First-principles data

* Ti3NbCN3 in R3m, Mn_Ti (site 1 of 3), 1-in-12 replacement: DFT-PBEsol (remark: doubtful) substitution energy 3.66 eV